Q: What does r2SCAN meta-GGA give for the (110) surface of CaMg4La5 in P4/mmm (8.3 Å film) (remark: doubtful)?
A: The density of states within about 0.2 eV of the Fermi level is 1.136 states/eV per atom.

Q: What does r2SCAN meta-GGA give for the (100) facet of ZnPt₂Sc in I4̄m2 (film thickness 3.8 Å)?
A: The density of states within about 0.2 eV of the Fermi level is 0.477 states/eV per atom.

Task: estimate the GAM result for the (110) facet of SnVO₄ in I4₁md (film thickness 4.6 Å).
Answer: density of states within about 0.2 eV of the Fermi level 0.262 states/eV per atom and largest spin moment on one atom 0.000 μB

Task: estimate the GGA-PBEsol result for the (001) facet of CoNbGe in Pnma (film thickness 14.2 Å).
Answer: density of states within about 0.2 eV of the Fermi level 0.855 states/eV per atom

Task: estimate the r2SCAN meta-GGA result for GaMoTa₂ in P4/mmm.
Answer: density of states within about 0.2 eV of the Fermi level 0.558 states/eV per atom and mean Fermi velocity 3.905 10⁵ m/s

Q: What does TM give for the (100) surface of AgAl3 in P4/nmm (8.6 Å film)?
A: The density of states within about 0.2 eV of the Fermi level is 0.391 states/eV per atom.

Q: What does GGA-PBEsol give for the (110) facet of AlTi₂HfN in Cmcm (film thickness 8.9 Å)?
A: The density of states within about 0.2 eV of the Fermi level is 0.942 states/eV per atom.

Task: estimate the r²SCAN+rVV10 result for the (100) facet of La₃GeS₂ in Immm (film thickness 8.5 Å).
Answer: density of states within about 0.2 eV of the Fermi level 0.533 states/eV per atom

Task: estimate the vdW-DF3-opt1 result for the (001) facet of Pt₆Y₂Si in C2/m (film thickness 11.7 Å).
Answer: density of states within about 0.2 eV of the Fermi level 0.410 states/eV per atom

Task: estimate the r²SCAN+SOC result for the (010) facet of Zn₅Pd₆Hf in Cmmm (film thickness 12.0 Å) (remark: doubtful).
Answer: density of states within about 0.2 eV of the Fermi level 0.530 states/eV per atom

Q: What does HSE06 hybrid DFT give for the (110) facet of Ni₅PdFe₄ in Pmmm (film thickness 6.1 Å)?
A: The density of states within about 0.2 eV of the Fermi level is 0.309 states/eV per atom, the spin polarisation near the Fermi level is -22.94 % and the largest spin moment on one atom is 3.349 μB.

Task: estimate the HSE06 hybrid DFT result for the (101̄0) facet of PtSc₆Te₂ in P6̄2m (film thickness 6.7 Å).
Answer: density of states within about 0.2 eV of the Fermi level 0.715 states/eV per atom